Calculated properties

Task: estimate the r2SCAN meta-GGA result for an O atom (bonded to 1 In and 3 Zn at 1.93 to 2.22 Å) in a-InZnO (In:Zn = 2:1) (quenched, defect-free, sample ID 1) (remark: such values missed their lab check; a learned potential made the glass).
Answer: ¹⁷O quadrupole coupling constant (C_Q) -2.46 MHz and quadrupolar asymmetry parameter η_Q 0.39

Task: estimate the LAK on r2SCAN geometries result for a Zn atom (bonded to 5 O; 3.85 Å from the defect) at interstitial H (charge -1; as H on metal; nearest metals Zn at 1.6 Å, Zn at 1.7 Å, In at 2.7 Å, In at 3.4 Å and Ga at 3.6 Å) in amorphous In-Ga-Zn oxide (In:Ga:Zn = 5:1:6) (remark: such values missed their lab check; a learned potential made the glass; usually not the lowest form at this charge; includes a lasting rearrangement of the glass).
Answer: ⁶⁷Zn NMR quadrupolar coupling parameter C_Q 32.7 MHz

Task: estimate the optB88-vdW//rev-vdW-DF2 result for the reaction (Cp)* → cyclo[CCHCHCHCH]* + H* on Si-terminated C49-TiSi2(021) (axes a < c < b) (remark: not checked against measurements).
Answer: reaction energy E_rxn, non-interacting separate adsorbates -0.09 eV

Task: estimate the HSE06 hybrid DFT result for F on O's site in MgO (space group Fm-3m) (charge +1).
Answer: interatomic separation r(F-Mg) for the 6 Mg atoms closest to F 2.20 Å and F–Mg stretching force constant for the 6 nearest Mg neighbors -0.4 eV/Å²

Task: estimate the HSE06 ΔSCF on r2SCAN+rVV10 geometries result for a C atom (in C9H24HfN3; bonded to 3 H and N; one of 3 alike) of the adsorbed product of the step N-H* + Hf(NEtMe)4 → N-Hf(NEtMe)3* + HNEtMe on α-cristobalite-type SiO2(101) with a surface NH2 concentration of 4.9 × 10¹⁸ m⁻² (coverage = 0.61/nm2) (remark: its lab check passed, but had no case like this; one of several forms of this termination; the surface is metastable, as it has a lower form; the product may have lower forms).
Answer: C 1s core ionization energy (relative to the vacuum level of the surface with no adsorbate, calibrated using one experimental peak) 289.76 eV

Task: estimate the HSE06 hybrid DFT result for alpha-V3S (geometry optimized at the r²SCAN level).
Answer: ρ₀λ product along a (constant mean free path approximation) 32.7 ×10⁻¹⁶ Ω m², ρ₀λ product along c (constant mean free path approximation) 13.7 ×10⁻¹⁶ Ω m² and ratio λ/⟨σ⟩ of mean free path to direction-averaged conductivity (constant λ) 22.3 ×10⁻¹⁶ Ω m²

Task: estimate the ωB97M-V//ωB97X-D3(BJ) result for the gas-phase bond fission of HfHF yielding HfF + H (remark: not checked against measurements; spin-contaminated).
Answer: 0 K bond dissociation energy 2.64 eV

Task: estimate the PBEsol + Boltzmann transport with a constant mean free path result for Y2Ni12P7 (space group P-6, No. 174) (geometry optimized at the r²SCAN level) (remark: the same calculation in r2SCAN missed its lab check; so anisotropic that a polycrystal's value can lie far from the mean).
Answer: Hall carrier density at 295 K from the absolute value of the average Hall coefficient 1.24 ×10²² cm⁻³ and μ_H/λ at 295 K (mean free path λ in nm) 1.75 cm2/V·s

Task: estimate the DFT (PBEsol) result for Pd/Pt(110) (single adatom).
Answer: adatom–Pt bond length (shortest) at the most stable site 2.64 Å, adsorption height at the most stable site, measured from the clean surface's topmost atom 1.28 Å, Bader partial charge at the energetically preferred site 0.08 e and unsigned Hirshfeld spin moment of the adatom in its ground-state adsorption site 0.00 Bohr magnetons

Task: estimate the PBE0-D3(BJ)//ωB97X-D3(BJ) result for the gas-phase dissociative ionization e⁻ + NbMe → Nb + CH3⁺ + 2 e⁻ (remark: not checked against measurements).
Answer: thermodynamic energy threshold E_thr at 0 K 12.47 eV

Q: What does transition-state theory on rev-vdW-DF2 on r2SCAN+rVV10 geometries give for one H2 molecule in amorphous Al2SiO5 (remark: not checked against measurements; a learned potential made the glass; uncertain by an order of magnitude or more; a real film may be far more permeable)?
A: The log10 P (P in mol m⁻¹ s⁻¹ Pa⁻¹, dilute gas, 25 °C, median of 5 cells) is -36.4, the log10 P (P in mol m⁻¹ s⁻¹ Pa⁻¹, dilute gas, 200 °C, median of 5 cells) is -27.8, the log10 P (P in mol m⁻¹ s⁻¹ Pa⁻¹, dilute gas, 400 °C, median of 5 cells) is -23.5 and the log10 P (P in mol m⁻¹ s⁻¹ Pa⁻¹, dilute gas, 900 °C, median of 5 cells) is -19.0.

Q: What does HSE06 on r2SCAN geometries give for a Zn atom (bonded to 5 O; 2.53 Å from the defect) at interstitial H (charge -1; as a hydroxyl; nearest metals Zn at 2.5 Å, Ga at 2.8 Å, In at 2.9 Å, Zn at 3.0 Å and Ga at 3.1 Å) in melt-quenched amorphous InGaZnO4 (quench rate 270 K/ps) (remark: such values missed their lab check; a learned potential made the glass; metals trap two of the electrons, and in HSE06 such forms are almost never as stable as charge +1; includes a lasting rearrangement of the glass)?
A: The ⁶⁷Zn NMR quadrupolar coupling parameter C_Q is 23.1 MHz.

Q: What does r2SCAN + T-matrix and Boltzmann transport give for Ge on As's site in zinc-blende InAs (space group F-43m) (charge -1, no free-carrier scattering, 1e20 defects/cm³) (remark: this method missed its lab check on dopants that give free carriers; the defect's scattering is probably a little low; the change in the bonds probably reaches beyond the atoms calculated; the host's gap nearly or wholly closes in this functional)?
A: The phonon thermal conductivity at 300 K with defect-induced force-constant changes but no mass difference is 21.5 W m⁻¹ K⁻¹.

Task: estimate the detailed balance with unit sticking on rev-vdW-DF2 result for SiCl4 adsorbed on Si-terminated Mo5Si3(110) (remark: this method missed its lab check on binding energies).
Answer: log10 of the desorption rate constant in s⁻¹ at 200 °C 12.0, log10 of the desorption rate constant in s⁻¹ at 300 °C 12.6 and log10 of the desorption rate constant in s⁻¹ at 400 °C 12.9

Task: estimate the ωB97M-V//ωB97X-D3(BJ) result for the gas-phase dissociation ZnEt(NCO)⁺ → Zn(NCO) + C2H5⁺ (remark: not checked against measurements).
Answer: 0 K dissociation energy 1.43 eV

Task: estimate the DD-r2SCAN result for interstitial H next to interstitial O in β-Si3N4 (space group P63/m) (net spin 1 μB at charge 0 and 0 μB at charge -1, in a metastable form at charge -1) (remark: one charge is never the lowest (negative U); from an extrapolated curve; such barriers missed their lab check, and real ones can be far lower).
Answer: classical activation energy for hole capture at charge -1, from the CC diagram 0.19 eV

Task: estimate the r2SCAN+rVV10//rev-vdW-DF2 result for the reaction NH3* → NH2* + H* on Ru(0001) precovered with 1.3 chd per nm² (1.59 nm² cell, chd: 1,3-cyclohexadiene) (remark: the same calculation in rev-vdW-DF2 missed its lab check on clean surfaces' barriers; the search may have missed a lower arrangement of the layer; any barrier to entering the layer is left out).
Answer: transition-state energy referenced to the vapor-phase reactant 0.12 eV

Q: What does a collision-limit estimate on ωB97M-V//PBE0-D3(BJ) give for the gas-phase reaction InBr3(NMe3) → InBr3 + NMe3 (remark: not checked against measurements)?
A: The upper-bound log10 k(p→∞) at 200 °C, with k in s⁻¹ is 3.0, the upper-bound log10 k(p→∞) at 300 °C, with k in s⁻¹ is 5.8 and the upper-bound log10 k(p→∞) at 400 °C, with k in s⁻¹ is 7.7.

Q: What does rev-vdW-DF2//r2SCAN+rVV10 give for ZrCl4 on hydroxylated wurtzite-phase ZnO(0001) carrying 5.6 μ-OH groups per nm² (adsorbed without dissociation, 0.92/nm²) (remark: not checked against measurements; the slab has an unscreened polarization field; a bond of the surface opens)?
A: The adsorbate binding energy E_b (more negative = stronger binding) is -3.45 eV.

Q: What does binary-encounter-Bethe (BEB) theory on Hartree-Fock orbitals with an ωB97M-V threshold give for gaseous BaH (name: barium monohydride) (remark: not checked against measurements; too low, as an outer core shell is left out)?
A: The total ionisation cross section σ_ion for 50 eV electrons is 8.01 Å², the total ionisation cross section σ_ion for 70 eV electrons is 6.92 Å², the total ionisation cross section σ_ion for 100 eV electrons is 5.71 Å², the total ionisation cross section σ_ion for 200 eV electrons is 3.64 Å², the total ionisation cross section σ_ion for 500 eV electrons is 1.82 Å² and the total ionisation cross section σ_ion for 1000 eV electrons is 1.03 Å².

Task: estimate the r2SCAN+rVV10 result for tetragonal (P42/nmc) Hf0.5Zr0.5O2:Tm with Tm at a cation-site fraction of 18.8% and compensating V_O at an O-site fraction of 4.69% (no applied stress, one SQS realization with cell contents Hf13Zr13Tm6O61) (remark: nearer to cubic than to tetragonal).
Answer: ECN(O) 3.6 and average bond length l_av of O 2.173 Å

Q: What does r2SCAN meta-GGA give for Pd on Al's site in α-Al2O3 (space group R-3c) (charge +1)?
A: The on-site spring constant k_min of palladium in the most compliant direction is 43.5 eV/Å², the on-site force constant of Pd along the intermediate principal axis is 46.9 eV/Å² and the Pd self-force constant along the stiffest principal axis is 46.9 eV/Å².

Q: What does r2SCAN+SOC + Boltzmann transport with a constant relaxation time give for Zr6PtSb2 (space group P-62m, No. 189) (geometry optimized at the r²SCAN level) (remark: the same calculation in r2SCAN missed its lab check on Hall coefficients for a constant mean free path; so anisotropic that a polycrystal's value can lie far from the mean)?
A: The ordinary low-field Hall coefficient R_H for B ∥ a at 295 K (negative for electrons) is -0.484 ×10⁻¹⁰ m³/C, the ordinary Hall resistivity per unit field ρ_H/B at 295 K for weak B along c (negative for electron-like conduction) is 16.2 ×10⁻¹⁰ m³/C and the ordinary Hall effect (OHE) coefficient averaged over orientations at 295 K (weak field, negative for electrons) is 5.09 ×10⁻¹⁰ m³/C.

Q: What does r2SCAN meta-GGA give for a Ge dangling bond (backed by three O) near the interface of nitrided GeO2 on Ge(001) (5.1 Å into the amorphous GeO2 from interface 1, total charge 0, reaction: Ge• + H2 → Ge-H + H) (remark: one path at one site in one model; the end was held apart, and is no minimum; a doubtful saddle; no saddle lies above both ends; only H's modes are counted; not checked against measurements)?
A: The zero-point vibrational energy (ZPVE) correction to the forward barrier height, with H is -0.114 eV, the zero-point energy contribution to the forward reaction barrier for deuterium is -0.081 eV, the zero-point shift of the backward barrier, protium is 0.000 eV, the change in reverse barrier height due to zero-point energy, D case is 0.000 eV, the ΔZPE of reaction for H is -0.114 eV and the zero-point energy contribution to ΔE of reaction, with deuterium is -0.081 eV.